Crystal & Case & Functional & Result \\
\hline
first intermediate in the aqueous cleavage of the Si-O bond of Si(OH)3-OH by HF2⁻ & 6 further explicit waters, etchant at 1 mol/L, associative path; at this point: adduct & B3LYP-D4/C-PCM & Si–O(leaving group) distance 1.744 Å; new Si–F bond length 1.759 Å; angle between the newly bound group and the leaving group at the reaction center 178 deg \\
third transition state in the aqueous cleavage of the Si-O bond of Si(OH)F$_2$-OSiH$_3$ (a cluster model of SiO$_2$) by water & 6 further explicit waters, in pure water, associative path; at this point: Si-O breaks and H transfer & B3LYP-D4/C-PCM & Si–O(leaving group) distance 2.203 Å; unsigned wavenumber of the imaginary mode 149 cm⁻¹ \\
second transition state in the aqueous cleavage of the Si-O bond of Si(NH2)3-OSiH3 (a cluster model of silicon oxynitride) by water (helped by NH3) & 3 further explicit waters, etchant at 1 mol/L, associative path; at this point: H transfer & B3LYP-D4/C-PCM & Si–O(leaving group) distance 1.783 Å; unsigned wavenumber of the imaginary mode 1023 cm⁻¹ \\
the third transition state in the aqueous cleavage of the Si-O bond of SiF3-OSi(OH)3 (a cluster model of SiO2) by water & 2 further explicit waters, in pure water, associative path; at this point: H transfer & B3LYP-D4/C-PCM & Si–O(leaving group) distance 1.822 Å; unsigned wavenumber of the imaginary mode 544 cm⁻¹ \\
second transition state in the aqueous cleavage of the Si-O bond of SiF3-OGa(OH)2(H2O) (a cluster model of a silicate of Ga) by HF & 3 further explicit waters, etchant at 1 mol/L, associative path; at this point: H transfer & B3LYP-D4/C-PCM & Si–O(leaving group) distance 1.675 Å; unsigned wavenumber of the imaginary mode 495 cm⁻¹ \\
product complex of the gas-phase ligand exchange MoO2(acac)2 + SiH2I2 → MoO2(acac)I + SiH2IOC(CH3)(CHC(CH3)(O)) & singlet; acac: acetylacetonate & ωB97X-D3(BJ) & Si–O distance (bond formed in the reaction) 1.72 Å; bond order (Mayer) of the Si–O bond formed on going from reactants to products 1.46 \\